Computed values

Task: estimate the r2SCAN+rVV10 result for the band of the antisymmetric N-C stretch of CH3 bonded to N (mixed with the rock of CH3 bonded to N; the higher in wavenumber of 2 such; 4 modes per cell) at the reacting site after the step Hf(NMe2)4 → Hf(NMe2)3* + NMe2* on clean Al(111) (lateral cell size 1.1 nm²) (remark: not checked against measurements; the product may have lower forms).
Answer: infrared intensity (per cell, field normal to the surface) 2.3 km/mol

Q: What does DFT (PBEsol) give for the band of the Hf-N stretch of N bonded to two C and Hf (mixed with the motion of the slab's own bonds; the lower in wavenumber of 2 such; one mode per cell) at the reacting site after the step N-H* + Hf(NEtMe)4 → N-Hf(NEtMe)3* + HNEtMe on NH2/H-terminated Si(100)-(2×1) (one of each per dimer, all NH2 on the same side of the dimer row) (lateral cell size 1.2 nm²) (remark: not checked against measurements; the product may have lower forms; less sure, as it couples to atoms that were held)?
A: The infrared intensity (per cell, field normal to the surface) is 0.0 km/mol.

Q: What does rev-vdW-DF2 give for the band of the antisymmetric deformation of CH3 bonded to N (the lower in wavenumber of 2 such; 2 modes per cell) at the reacting site after the step SiMe3(NMe2) → SiMe3* + NMe2* on clean Rh(111) (lateral cell size 1.0 nm²) (remark: not checked against measurements; the product may have lower forms)?
A: The infrared intensity (per cell, field normal to the surface) is 0.4 km/mol.

Task: estimate the DFT (PBEsol) result for the band of the C-C stretch of CH bonded to two C and Ru (the 3rd highest in wavenumber of 4 such; one mode per cell) at the reacting site after the step RuCp2 → Ru(C5H5)* + C5H5* on Ru(0001) with 0.25 ML of O in hcp hollows, (2×2) (lateral cell size 1.0 nm²) (remark: not checked against measurements; the product may have lower forms).
Answer: infrared intensity (per cell, field normal to the surface) 6.5 km/mol

Q: What does DFT (PBEsol) give for the band of the Si-O stretch of OH bonded to Si (the higher in wavenumber of 2 such; one mode per cell) at the reacting site after the step O-SiMe3* + SiH(NMe2)3 → O-SiH(NMe2)2* + SiMe3(NMe2) (earlier: SiMe3(NMe2) binds at O-H and loses NMe2 as HNMe2) on alpha-cristobalite SiO2 (101) surface carrying 4.9 × 10¹⁴ single silanols/cm² (lateral cell size 1.6 nm²) (remark: not checked against measurements; the product may have lower forms)?
A: The infrared intensity (per cell, field normal to the surface) is 48 km/mol.

Task: estimate the DFT (PBEsol) result for the band of the bend of OH bonded to Hf (one mode per cell) at the reacting site before the step O-H* + Si(nPr)Cl3 → O-Si(nPr)Cl2* + HCl on HfO2(-111) (monoclinic, hydroxylated, terminal OH 2.3/nm², bridging OH 2.3/nm²) (lateral cell size 1.3 nm²) (remark: not checked against measurements).
Answer: infrared intensity (per cell, field normal to the surface) 16 km/mol

Q: What does DFT (PBEsol) give for the band of the Al-O stretch of OH bonded to Al and In (mixed with the symmetric Al-C stretch of CH3 bonded to Al; 2 modes per cell) at the reacting site after the step O-H* + AlMe3 → O-AlMe2* + CH4 on amorphous InGaZnO4 surface with 6.9 OH groups per nm² (lateral cell size 1.2 nm²) (remark: not checked against measurements; one small patch, and a learned potential made the glass; the product may have lower forms)?
A: The infrared intensity (per cell, field normal to the surface) is 8.9 km/mol.

Task: estimate the DFT (PBEsol) result for the band of the symmetric Ge-H stretch of GeH3 bonded to Ge (one mode per cell) at the reacting site after the step GeH4(g) → GeH3* + H* (at the two atoms of one dimer (bare Ge and bare Ge)) on bare germanium (001) surface with a 2×1 reconstruction (lateral cell size 2.6 nm²) (remark: not checked against measurements; the product may have lower forms).
Answer: infrared intensity (per cell, field normal to the surface) 31 km/mol

Q: What does DFT (PBEsol) give for the band of the rock of CH3 bonded to C (mixed with the twist of CH2 bonded to C and Ir; the highest in wavenumber of 3 such; 2 modes per cell) at the reacting site after the step ZnEt* → Zn* + Et* (earlier: ZnEt2 dissociates at its bond to Et) on clean Ir(111) (lateral cell size 1.0 nm²) (remark: not checked against measurements; the product may have lower forms)?
A: The infrared intensity (per cell, field normal to the surface) is 0.1 km/mol.

Q: What does DFT (PBEsol) give for the band of the symmetric N-H stretch of weakly hydrogen-bonded NH2 bonded to Ga (one mode per cell) at the reacting site after the step N-H* + HfCl4 → N-HfCl3* + HCl on NH2/H-terminated GaN(10-10) (one NH2 on each surface Ga, one H on each surface N) (lateral cell size 1.0 nm²) (remark: not checked against measurements; the product may have lower forms)?
A: The infrared intensity (per cell, field normal to the surface) is 8.0 km/mol.

Task: estimate the DFT (PBEsol) result for the band of the wag of BH2 bonded to B and N (mixed with the twist of BH2 bonded to B and N; the higher in wavenumber of 2 such; one mode per cell) at the reacting site after the step N-H* + B2H6 → N-B2H5* + H2 on β-Si3N4(0001) with 6.0 NH2 and 6.0 NH per nm² (1.5 nm² cell) (remark: not checked against measurements; the product may have lower forms).
Answer: infrared intensity (per cell, field normal to the surface) 31 km/mol

Task: estimate the rev-vdW-DF2 result for the band of the skeletal bend at CH bonded to two C and Ru (the lower in wavenumber of 2 such; 2 modes per cell) at the reacting site after the step RuCp2 → Ru(C5H5)* + C5H5* on clean Ta(110) (lateral cell size 1.2 nm²) (remark: not checked against measurements; the product may have lower forms).
Answer: infrared intensity (per cell, field normal to the surface) 0.0 km/mol

Q: What does rev-vdW-DF2 give for the band of the scissor of CH2 bonded to two Mo and O (one mode per cell) at the reacting site after the step OMe* → H2C=O* + H* (earlier: OMe is adsorbed alone) on bare Mo(110) (1.1 nm² cell) (remark: not checked against measurements; the product may have lower forms)?
A: The infrared intensity (per cell, field normal to the surface) is 2.8 km/mol.

Q: What does DFT (PBEsol) give for the band of the bend of NH bonded to three Al (the higher in wavenumber of 2 such; one mode per cell) at the reacting site after the step N-H* + MoO2Cl2 → N-MoO2Cl* + HCl on NH2/H-terminated AlN(10-10) (one NH2 on each surface Al, one H on each surface N) (lateral cell size 0.9 nm²) (remark: not checked against measurements; the product may have lower forms)?
A: The infrared intensity (per cell, field normal to the surface) is 1.4 km/mol.